GGA-PBEsol run on orthorhombic YBa2Cu3O7, +2% uniaxial strain along [100], other dimensions held finished: mean distance to the nearest neighbour = 2.091 Å, shortest distance from Ba to its first shell of neighbours = 2.752 Å, longest distance from Ba to its first shell of neighbours = 2.984 Å
GGA-PBE run on orthorhombic SnSiSe4 (space group Cmmm), on the lattice of SnGeSe4 finished: mean distance to the nearest neighbour = 2.601 Å, mean distance from the Si site to its 6 nearest neighbours = 2.570 Å